Simulation summary

We ran r2SCAN+rVV10 on Cs2ThTe3 [#12] and found that its band centre from the valence band top (filled shells, Te 5s) is -9.60 eV, its electrons per atom (filled shells, Te 5p) is 4.8 and its band centre from the valence band top (filled shells, Te 5p) is -1.01 eV. When NaCeAgS3 [#11] is calculated with r²SCAN, the band centre from the valence band top (filled shells, S 3p) is -1.99 eV. When Na3LiPu2Te6 [#12] is calculated with r2SCAN+rVV10, the band centre from the valence band top (filled shells, Te 5p) is -1.46 eV. We ran r2SCAN+rVV10 on Tl2MnGeSe4 [I-42m] and found that its band centre from the valence band top (filled shells, Ge 4s) is -9.58 eV, its electrons per atom (filled shells, Ge 4p) is 2.3, its electrons per atom (filled shells, Se 4p) is 4.6 and its band centre from the valence band top (filled shells, Se 4p) is -2.41 eV. We ran r2SCAN+rVV10 on Na4ScPa3Te8 [#166] and found that its band centre from the valence band top (filled shells, Te 5s) is -11.62 eV, its electrons per atom (filled shells, Te 5p) is 4.6 and its band centre from the valence band top (filled shells, Te 5p) is -3.25 eV. We ran r2SCAN+U on CsKUCl6 [P-31c] and found that its band centre from the valence band top (filled shells, U 5f) is -0.77 eV, its electrons per atom (filled shells, Cl 3p) is 5.5 and its band centre from the valence band top (filled shells, Cl 3p) is -2.31 eV. When RbThTe2Br [#11] is calculated with r2SCAN+rVV10, the band centre from the valence band top (filled shells, Te 5s) is -9.63 eV, the electrons per atom (filled shells, Te 5p) is 4.6, the band centre from the valence band top (filled shells, Te 5p) is -1.22 eV, the electrons per atom (filled shells, Br 4p) is 5.4 and the band centre from the valence band top (filled shells, Br 4p) is -2.65 eV. We ran r²SCAN on TlCu3Se2 [#12] and found that its band centre from the valence band top (filled shells, Se 4p) is -3.90 eV. We ran r2SCAN+rVV10 on CsCdNpTe3 [#63] and found that its band centre from the valence band top (filled shells, Np 5f) is -0.79 eV, its electrons per atom (filled shells, Te 5s) is 1.8, its band centre from the valence band top (filled shells, Te 5s) is -11.03 eV, its electrons per atom (filled shells, Te 5p) is 4.8 and its band centre from the valence band top (filled shells, Te 5p) is -2.39 eV. We ran r2SCAN+rVV10 on Cs2AuNbS4 [#70] and found that its band centre from the valence band top (filled shells, S 3p) is -2.53 eV. When ZrSnTe3 [#62] is calculated with r2SCAN+rVV10, the band centre from the valence band top (filled shells, Te 5s) is -11.09 eV, the electrons per atom (filled shells, Te 5p) is 4.4 and the band centre from the valence band top (filled shells, Te 5p) is -2.54 eV. We ran r2SCAN+rVV10 on Na2MnGe2Se6 [#140] and found that its band centre from the valence band top (filled shells, Se 4p) is -2.28 eV. We ran r2SCAN+rVV10 on CsGdMnSe3 [#63] and found that its band centre from the valence band top (filled shells, Mn 3d) is -2.48 eV, its electrons per atom (filled shells, Se 4p) is 4.9 and its band centre from the valence band top (filled shells, Se 4p) is -1.89 eV. We ran r2SCAN+rVV10 on AgBiCl4 [C2/c] and found that its band centre from the valence band top (filled shells, Cl 3p) is -2.54 eV. We ran r2SCAN+U on RbKPuCl6 [#9] and found that its band centre from the valence band top (filled shells, Pu 5f) is -1.48 eV, its electrons per atom (filled shells, Cl 3p) is 5.4 and its band centre from the valence band top (filled shells, Cl 3p) is -1.38 eV. When Ba2SnS4 [#14] is calculated with r2SCAN+rVV10, the band centre from the valence band top (filled shells, S 3p) is -1.61 eV. When ZnGe2Br6 [#15] is calculated with r2SCAN+rVV10, the band centre from the valence band top (filled shells, Br 4p) is -2.40 eV. We ran r2SCAN+rVV10 on USCl3 [#74] and found that its band centre from the valence band top (filled shells, Cl 3p) is -2.58 eV. We ran r2SCAN+rVV10 on La2AtBr5 [#6] and found that its band centre from the valence band top (filled shells, Br 4p) is -2.15 eV. We ran r2SCAN+rVV10 on CsCuPSe3 [#14] and found that its band centre from the valence band top (filled shells, Se 4p) is -2.80 eV. We ran r2SCAN+rVV10 on HgBe2In2I6 [#2] and found that its band centre from the valence band top (filled shells, I 5p) is -2.63 eV. We ran r2SCAN+rVV10 on CsLaSn2Br8 [P-1] and found that its band centre from the valence band top (filled shells, Sn 5s) is -4.66 eV, its electrons per atom (filled shells, Sn 5p) is 1.5, its electrons per atom (filled shells, Br 4p) is 5.4 and its band centre from the valence band top (filled shells, Br 4p) is -1.75 eV. When Cs2SnBr2Cl2 [#139] is calculated with r2SCAN+rVV10, the band centre from the valence band top (filled shells, Br 4p) is -2.81 eV, the electrons per atom (filled shells, Cl 3p) is 5.6 and the band centre from the valence band top (filled shells, Cl 3p) is -4.07 eV. When KSn2Se4 [#8] is calculated with r2SCAN+rVV10, the band centre from the valence band top (filled shells, Se 4p) is -1.91 eV.